Simulation summary

1. Cs2ZrSb2 [Ibam], 121Sb Mössbauer spectrum: r2SCAN+rVV10 isomer shift against InSb (Sb) 0.79 mm/s, quadrupole coupling (Sb) -6.48 mm/s, field gradient Vzz (Sb) 14.8 ×10²¹ V/m², field gradient's asymmetry (Sb) 0.25
2. C$_{14}$H$_{12}$B$_{2}$O$_{4}$ [P2$_{1}$/c, monoclinic]: r2SCAN + SOC valence spin splitting 0.00 meV, valence spin splitting coefficient α 0.00 eV Å, conduction spin splitting 0.00 meV, conduction spin splitting coefficient α 0.00 eV Å